{"formula": "reaction PhEt* + O* → cyclo[C(CHCH3)CHCHCHCHCH]* + OH* on Mo(321)", "case": "PhEt: ethylbenzene", "xc": "r2SCAN+rVV10//rev-vdW-DF2", "remark": "not checked against measurements", "energy change of the surface reaction, each species adsorbed on its own [eV]": -0.22}
{"formula": "Si(111), with one H on each top Si atom", "case": "etch step (*Si)3SiBr + HBr(g) → (*Si)2SiBr2 + *SiH (HBr breaking the Si-Si back bond), 1.15 nm² cell", "xc": "RPBE//r2SCAN+rVV10", "remark": "not checked against measurements; other bonds change too", "reaction energy ΔEr (product relative to isolated reactants) [eV]": 1.02}
{"formula": "formation of CH₃C(O)CHC(CH₂)O* + OH* from acac* + O* on the Rh(111) facet", "case": "acac: acetylacetonate", "xc": "optB88-vdW//rev-vdW-DF2", "remark": "not checked against measurements", "energy change of the surface reaction, each species adsorbed on its own [eV]": 0.01}
{"formula": "the reaction Ru(CH3C(CH2)CH3)Cl3* → RuCl3* + CH3C(CH2)CH3* on Al-terminated RuAl(100)", "xc": "optB88-vdW//rev-vdW-DF2", "remark": "this method puts whole depositions too far uphill; a bond is so stretched that an adsorbate may be little more than its pieces", "energy change of the surface reaction, each species adsorbed on its own [eV]": 0.68}
{"formula": "conversion of RuCl₄* + SiI₃* to RuCl₃* + SiClI₃* on the Ru/Si-terminated (110) slab of RuSi in its CsCl-type phase", "xc": "RPBE//rev-vdW-DF2", "remark": "this method puts whole depositions too far uphill", "energy change of the surface reaction, each species adsorbed on its own [eV]": 0.67}
{"formula": "bare C54-TiSi2(001)", "case": "reaction [C6H6N]* + MoO2Cl2 → Cl* + [C6H6N]MoO2Cl* at a full inhibitor layer of aniline (bound by aniline → C6H6N* + H*; 4.5 per nm²), 1.57 nm² cell", "xc": "rev-vdW-DF2//r2SCAN+rVV10", "remark": "not checked against measurements; the slab has a lower form", "reaction energy from the separated reactants to the adsorbed products [eV]": -1.45, "reaction energy to the fully separated products, referenced to the separated reactants [eV]": 1.27}
{"formula": "Al–Cl bond scission in AlCl* to give Al* and Cl* on Al-terminated Al₃Ti(110)", "xc": "r2SCAN+rVV10//rev-vdW-DF2", "remark": "this method puts whole depositions too far uphill", "energy change of the surface reaction, each species adsorbed on its own [eV]": 0.35}
{"formula": "hydrogenation of the surface acac ligand to Hacac* by HCOOH*, leaving HCOO*, on Co(0001)", "case": "Hacac: acetylacetone (enol), acac: acetylacetonate", "xc": "RPBE//rev-vdW-DF2", "remark": "not checked against measurements", "energy change of the surface reaction, each species adsorbed on its own [eV]": -0.01}
{"formula": "amorphous SiO2 with 4.1 OH per nm²", "case": "reaction O-H* + HfCl4 → O-HfCl3* + HCl at a full inhibitor layer of butyl(dimethylamino)dimethylsilane (bound by SiMe2(nBu)(NMe2) + H* → SiC6H15* + C2H7N; 2.1 per nm²), 1.45 nm² cell", "xc": "HSE06-D3(BJ)//r2SCAN+rVV10", "remark": "not checked against measurements; one patch of a glass that a learned potential made; the separated products may be too high; the slab has a lower form", "reaction energy to the fully separated products, referenced to the separated reactants [eV]": -0.08}
{"formula": "*Ni(CO) → *Ni + *CO on Ni(111)", "xc": "RPBE//rev-vdW-DF2", "remark": "this method puts whole depositions too far uphill", "energy change of the surface reaction, each species adsorbed on its own [eV]": -0.14}
{"formula": "CH₂NC(CH₃)NC* → CHNC(CH₃)NC* + H* on Ru(0001)", "xc": "RPBE//rev-vdW-DF2", "remark": "not checked against measurements", "energy change of the surface reaction, each species adsorbed on its own [eV]": -0.25}
{"formula": "O₂* → 2 O* on Al/Rh-terminated RhAl(110)", "xc": "rev-vdW-DF2", "remark": "not checked against measurements", "energy change of the surface reaction, each species adsorbed on its own [eV]": -4.45}
{"formula": "amorphous Si3N4 with 4.3 NH2 and 4.3 NH per nm²", "case": "reaction NH2* + BuNH2 → C4H10N* + NH3 (BuNH2 = butylamine), 1.16 nm² cell", "xc": "optB88-vdW//r2SCAN+rVV10", "remark": "not checked against measurements; its edge-sharing tetrahedra may be unusually reactive; one patch of a glass that a learned potential made; the slab has a lower form", "reaction energy from the separated reactants to the adsorbed products [eV]": -0.82, "reaction energy to the fully separated products, referenced to the separated reactants [eV]": -0.31, "energy of desorption of the volatile product [eV]": 0.51}
{"formula": "the reaction N2H4* + F* → NH2NH* + HF* on Ir(111)", "xc": "rev-vdW-DF2", "remark": "not checked against measurements", "energy change of the surface reaction, each species adsorbed on its own [eV]": -0.25}
{"formula": "the reaction (EtCp)* → cyclo[C(CHCH3)CHCHCHCH]* + H* on Al/Ni-terminated NiAl(110)", "xc": "RPBE//rev-vdW-DF2", "remark": "not checked against measurements", "energy change of the surface reaction, each species adsorbed on its own [eV]": 0.45}
{"formula": "amorphous Al₂O₃ surface with an OH density of 7.2 nm⁻²", "case": "reaction GeCl4 → GeCl3* + Cl*, A = 1.11 nm² per cell", "xc": "HSE06-D3(BJ)//r2SCAN+rVV10", "remark": "not checked against measurements; a product has no bond to the surface, and might desorb; one patch of a glass that a learned potential made; the slab has a lower form", "reaction energy from the separated reactants to the adsorbed products [eV]": -1.19}